Crystal; Space group; Functional; Result
AcRuO4Cl; C2/m; DFT-r2SCAN; average electron effective mass 12.00 m0
C5H9Br4FeN2; P21; r2SCAN with spin–orbit coupling; "magnetocrystalline anisotropy constant 0.056 MJ/m³; magnetic anisotropy ΔE 0.11 meV per magnetic atom"